Computed values

Compound	Symmetry	System	Theory	Remark	Energy of adsorption per chlorine atom from 1/2 Cl2, negative when bound, neglecting zero-point vibrations [eV]
Rh	Fm-3m	unsupported (111) film with a thickness of 0.66 nm, made, slab of 3 atomic layers, ordered Cl adlayer (8 atoms/nm²) on the top surface	DFT (r2SCAN)	not checked against measurements; the adsorbed atoms are so close that they probably repel and overlap	-1.37
NiAl	Pm-3m	free-standing 1.29 nm thick (100) film, 9 atomic layers, both faces Al-terminated, with 6.1 Cl atoms/nm² adsorbed in an ordered layer on the top face	PBEsol on rescaled r²SCAN geometries	not checked against measurements	-2.69
MoSi2	I4/mmm	unsupported (001) film with a thickness of 1.17 nm, made, 9 atomic layers thick, terminated on each side by Si 1.29 Å above the next Mo plane before relaxation, ordered top-side Cl adsorption at 9.7×10¹⁴ atoms/cm²	DFT (r2SCAN)	not checked against measurements; the adsorbed atoms are so close that they probably repel and overlap	-2.18
Mo	Im-3m	unsupported (100) film with a thickness of 1.1 nm, made, slab of 7 atomic layers, ordered Cl adlayer (10.1 atoms/nm²) on the top surface	RPBE on rescaled r²SCAN geometries	not checked against measurements; the adsorbed atoms are so close that they probably repel and overlap	-2.36
RuAl	Pm-3m	unsupported (100) film with a thickness of 0.75 nm, made, ordered array of 5.6 chlorine adatoms per nm² on the upper face of 5 atomic layers ending in aluminum on both sides	DFT (r2SCAN)	not checked against measurements	-2.62
CuAl2	I4/mcm	unsupported (110) film with a thickness of 0.57 nm, made, 5-layer slab, Al-terminated on both sides, outermost Al–Al interlayer spacing 1.35 Å before relaxation, ordered Cl adlayer on the top surface at 4.9 atoms/nm²	DFT (r2SCAN)	not checked against measurements	-2.59
Ru	P6_3/mmc	unsupported (0001) film with a thickness of 1.07 nm, made, slab of 5 atomic layers, ordered Cl adlayer (7.9 atoms/nm²) on the top surface	PBEsol on rescaled r²SCAN geometries	not checked against measurements; the adsorbed atoms are so close that they probably repel and overlap	-1.86
CoAl	Pm-3m	free-standing 0.8 nm thick (110) film, 4 atomic layers, with 8.9 Cl atoms/nm² adsorbed in an ordered layer on the top face	r²SCAN on rescaled PBEsol geometries	not checked against measurements; the adsorbed atoms are so close that they probably repel and overlap	-1.81
TiSi2	Fddd	free-standing 0.64 nm thick (001) film, with a the shortest axis and c the longest, 3 atomic layers, with 5.1 Cl atoms/nm² adsorbed in an ordered layer on the top face	PBEsol on rescaled r²SCAN geometries	not checked against measurements	-2.52
Al3Sc	Pm-3m	unsupported (110) film with a thickness of 0.72 nm, made, ordered array of 4.2 chlorine adatoms per nm² on the upper face of 5 atomic layers ending in aluminum on both sides	RPBE on rescaled r²SCAN geometries	not checked against measurements	-2.45
CoSi2	Fm-3m	unsupported (111) film with a thickness of 0.61 nm, made, 6 atomic layers thick, terminated on each side by Si 0.77 Å above the next Co plane before relaxation, ordered top-side Cl adsorption at 8.2×10¹⁴ atoms/cm²	RPBE on rescaled r²SCAN geometries	not checked against measurements	-1.47
Ir	Fm-3m	free-standing 1.11 nm thick (111) film, 5 atomic layers, with 7.8 Cl atoms/nm² adsorbed in an ordered layer on the top face	DFT (r2SCAN)	not checked against measurements; the adsorbed atoms are so close that they probably repel and overlap	-1.21